DFT results

r²SCAN+rVV10 predicts that the NbOI2-type TiOI2 monolayer (lowest form kept from a search in a 1×2 cell, on the polar form's lattice, space group Pmma) (remark: not checked against measurements; only roughly relaxed, and may have returned to the polar or another known form) has an energy relative to the polar form of 1 meV per 8-atom cell, a magnitude of the electrostatic potential step across it of 0.00 V and a thickness between its outer atomic planes of 3.99 Å.
r²SCAN+rVV10 gives monolayer NbOClI in the NbOI2 structure, Cl on the upper side and I on the lower side (lowest form kept from a search in a 1×1 cell, on the polar form's lattice, space group P2) (remark: not checked against measurements; only roughly relaxed, and may have returned to the polar or another known form) an energy relative to the polar form of 4 meV per 8-atom cell, a magnitude of the electrostatic potential step across it of 1.04 V and a thickness between its outer atomic planes of 4.24 Å.
DFT-LDA predicts that a monolayer of NbOI2-type NbOClBr (Cl and Br on alternate bridges, with the metals paired across Cl) (undisplaced configuration, lattice relaxed independently) (remark: not checked against measurements) has an energy relative to the polar form of 0.25 meV per 8-atom cell.
r²SCAN+rVV10 gives the NbOI2-type HfOI2 monolayer (with no polar displacement, on the polar form's lattice) (remark: not checked against measurements; it has no polar well) an energy relative to the polar form of 0.0 meV per 8-atom cell.